Simulation summary

[r2SCAN ΔSCF on r2SCAN+rVV10 geometries] bare wurtzite ZnO(10-10), surface Zn atom (bonded to 3 O, and to C of the adsorbate; level with the adsorbate-free surface's top heavy atom) beside the adsorbed product of the step AlMe3 → AlMe2* + Me*, coverage 0.75 per nm² (remark: its lab check passed, but had no case like this; its calibration, in a metal, may not carry over; the product may have lower forms): binding energy Eb of the zinc 2p3/2 level with respect to the vacuum level of the surface without adsorbates (calibrated to one measured line) = 1026.95 eV